{"formula": "TaS2H", "sg": "R3m", "xc": "rVV10", "formation energy [eV per atom]": -0.94}
{"formula": "AlIn5P6", "sg": "No. 162", "xc": "SCAN", "remark": "doubtful: it includes the strain energy of another functional's geometry", "formation energy [eV per atom]": -0.04}
{"formula": "GeI6Na2Sr", "sg": "No. 146", "xc": "r²SCAN+D3(BJ)", "remark": "doubtful: it includes the strain energy of another functional's geometry", "formation energy [eV per atom]": -1.47}
{"formula": "MgAg2Se4", "sg": "I41/a", "xc": "LDA", "formation energy [eV per atom]": -0.24}